With DFT (PBEsol), we obtain for As1 Mg1 Pt1 (F-43m) a computed band gap of 0.00 eV.